Computed values

PBE0-D3(BJ) gives the gas-phase reaction Rh(EtCp)(chd) + H2 → RhH(chd) + EtCpH (chd: 1,3-cyclohexadiene) (remark: not checked against measurements; the saddle lies below the separated products; oxidative addition wasn't searched) an activation enthalpy at 298 K (one step, from separated reactants) of 172.0 kJ/mol and an activation entropy at 298 K and 1 bar (one step, from separated reactants) of -113 J/(mol K).

r2SCAN-D4//PBE0-D3(BJ) gives the gas-phase reaction W((CH3)3CN)2(N(CH3)2)2 → W((CH3)3CN)2(CH3NCH2) + HN(CH3)2 (remark: the same calculation in ωB97M-V missed its lab check on main-group barriers; the saddle lies below the separated products) an activation enthalpy at 298 K (one step) of 174.4 kJ/mol.

ωB97M-V//PBE0-D3(BJ) gives the gas-phase reaction NiI2 + NH3 → NiI(NH2) + HI (remark: not checked against measurements; the saddle lies below the separated products; the barrier from the reactants' complex may be much higher) an activation enthalpy at 298 K (one step, from separated reactants) of 87.4 kJ/mol, a Gibbs energy of activation at 298 K and 1 bar (one step, from separated reactants) of 120 kJ/mol, a Gibbs energy of activation at 500 K and 1 bar (one step, from separated reactants) of 143 kJ/mol and a Gibbs energy of activation at 700 K and 1 bar (one step, from separated reactants) of 164 kJ/mol.

CCSD(T)//ωB97X-D3(BJ) gives the gas-phase oxidative addition Ir(CH2CHCH2)(CO)3 + HCl → IrH(CH2CHCH2)Cl(CO)3 (remark: the same calculation in ωB97M-V missed its lab check on activation energies; its basis overbinds saddles with such heavy atoms, so the barrier is probably too low) an activation enthalpy at 298 K (from separated reactants, singlet path) of 102.6 kJ/mol.

ωB97M-V//ωB97X-D3(BJ) gives the gas-phase oxidative addition WCp2 + H2 → WH2Cp2 (remark: this method missed its lab check on activation energies; strong spin-orbit coupling is left out) an activation enthalpy at 298 K (from separated reactants, triplet path) of 73.2 kJ/mol.

ωB97M-V//PBE0-D3(BJ) predicts that the gas-phase reaction Si3H8 + HF → SiH(SiH3)2F + H2 (remark: not checked against measurements; the barrier from the reactants' complex may be much higher) has an activation enthalpy at 298 K (one step, from separated reactants) of 128.7 kJ/mol, a Gibbs energy of activation at 298 K and 1 bar (one step, from separated reactants) of 168 kJ/mol, a Gibbs energy of activation at 500 K and 1 bar (one step, from separated reactants) of 197 kJ/mol and a Gibbs energy of activation at 700 K and 1 bar (one step, from separated reactants) of 225 kJ/mol.

r2SCAN-D4//ωB97X-D3(BJ) gives the gas-phase protolysis Rh(CH2CHCHCH2)Cp + N2H4 → Rh(CH2CHCHCH2)(NH2NH) + CpH (remark: the same calculation in ωB97M-V missed its lab check on activation energies; the saddle lies below the separated products) an activation enthalpy at 298 K (from separated reactants, singlet path) of 105.7 kJ/mol.

ωB97M(2)//PBE0-D3(BJ) gives the gas-phase reaction Mo(thd)3 + H2 → MoH(thd)2 + Hthd (thd: 2,2,6,6-tetramethyl-3,5-heptanedionato) (remark: not checked against measurements; the saddle lies below the separated products; oxidative addition wasn't searched) an activation enthalpy at 298 K (one step, from separated reactants) of 145.2 kJ/mol.

ωB97M(2)//PBE0-D3(BJ) predicts that the gas-phase reaction GeH3(NH2) → GeH2 + NH3 (remark: not checked against measurements) has an activation enthalpy at 298 K (one step) of 244.9 kJ/mol.

r2SCAN-D4//ωB97X-D3(BJ) gives the gas-phase oxidative addition WCp2 + HCl → WHCp2Cl (remark: the same calculation in ωB97M-V missed its lab check on activation energies; strong spin-orbit coupling is left out) an activation enthalpy at 298 K (from separated reactants, triplet path) of -38.6 kJ/mol.

r2SCAN-D4//ωB97X-D3(BJ) gives the addition reaction MoO2Br2 + H2O → MoO(OH)2Br2 in the gas phase (remark: not checked against measurements) an activation enthalpy at 298 K (from separated reactants, singlet path) of 56.0 kJ/mol.

CCSD(T)//PBE0-D3(BJ) predicts that the gas-phase reaction Si(NHiPr)(NMe2)3 → SiH(NMe2)3 + HN=CMe2 (remark: not checked against measurements) has an activation enthalpy at 298 K (one step) of 308.5 kJ/mol.

CCSD(T)//PBE0-D3(BJ) predicts that the gas-phase reaction Ir(EtCp)(CO)2 + H2 → IrH(CO)2 + EtCpH (remark: not checked against measurements; the saddle lies below the separated products; oxidative addition wasn't searched) has an activation enthalpy at 298 K (one step, from separated reactants) of 160.9 kJ/mol.

ωB97M-V//PBE0-D3(BJ) predicts that the gas-phase reaction Ru(EtCp)(dmpd) + NH3 → Ru(dmpd)(NH2) + EtCpH (dmpd: 2,4-dimethylpentadienyl) (remark: not checked against measurements; the saddle lies below the separated products; the barrier from the reactants' complex may be much higher) has an activation enthalpy at 298 K (one step, from separated reactants) of 200.5 kJ/mol, a Gibbs energy of activation at 298 K and 1 bar (one step, from separated reactants) of 248 kJ/mol, a Gibbs energy of activation at 500 K and 1 bar (one step, from separated reactants) of 281 kJ/mol and a Gibbs energy of activation at 700 K and 1 bar (one step, from separated reactants) of 314 kJ/mol.

ωB97M-V//PBE0-D3(BJ) predicts that the gas-phase reaction SnMe3(NiPr2) → SnHMe3 + iPrN=CMe2 (remark: not checked against measurements) has an activation enthalpy at 298 K (one step) of 234.6 kJ/mol, a Gibbs energy of activation at 298 K and 1 bar (one step) of 237 kJ/mol, a Gibbs energy of activation at 500 K and 1 bar (one step) of 238 kJ/mol and a Gibbs energy of activation at 700 K and 1 bar (one step) of 239 kJ/mol.

ωB97M-V//ωB97X-D3(BJ) predicts that the gas-phase protolysis Ru(C2H5)Cp(CO)2 + CH3OH → Ru(CH3O)Cp(CO)2 + C2H6 (remark: this method missed its lab check on activation energies) has an activation enthalpy at 298 K (from separated reactants, singlet path) of 208.8 kJ/mol.